| crystal | symmetry | functional | formation energy per atom [eV/atom] |
|---|---|---|---|
| La2Co13Si4 | C2/m | GGA-PBE | -0.27 |